Calculated properties

Compound	Theory	Remark	Result
Ge diffusion in bulk fcc Au	RPBE	the same calculation in r2SCAN missed its lab check	activation enthalpy of diffusion, including any defect formation enthalpy 0.58 eV
GB diffusion of Si in fcc Cu, Σ9 (221)[11̄0] symmetric tilt boundary	PBEsol	the same calculation in r2SCAN missed its lab check	activation energy Q for diffusion parallel to [11̄0], incl. any defect formation 1.13 eV; activation energy Q for diffusion parallel to [114̄], incl. any defect formation 1.35 eV; change in diffusion activation energy from bulk to boundary (direction of lowest activation energy) -0.73 eV; activation enthalpy of s·δ·Dgb relative to volume diffusion, lowest-energy direction -0.96 eV
Ru self-diffusion along the Σ13 (31-40)[0001] symmetric tilt grain boundary in hcp Ru	RPBE	the same calculation in r2SCAN missed its lab check	activation energy Q for diffusion parallel to [0001], incl. any defect formation 2.36 eV; activation energy Q for diffusion parallel to [57̄20], incl. any defect formation 2.48 eV
Rh self-diffusion along the Σ11 (113)[1-10] symmetric tilt grain boundary in fcc Rh	PBEsol	the same calculation in r2SCAN missed its lab check	activation energy Q for diffusion parallel to [11̄0], incl. any defect formation 2.58 eV; activation energy Q for diffusion parallel to [332̄], incl. any defect formation 3.57 eV; change in diffusion activation energy from bulk to boundary (direction of lowest activation energy) -1.49 eV
O diffusion along the Σ3 (110) twist grain boundary in bcc Mo	PBEsol	the same calculation in r2SCAN missed its lab check	activation energy Q for diffusion parallel to [11̄2], incl. any defect formation 0.94 eV; activation energy Q for diffusion parallel to [11̄1̄], incl. any defect formation 0.99 eV